chalcopyrite CdGeAs₂ by HSE06+D3 → theoretical least direct gap 0.71 eV [experimental value: band gap = 0.53 eV]
BaSm₂ZnO₅ (space group Pnma) by r²SCANh (remark: 4f levels left out) → theoretical least direct gap 4.37 eV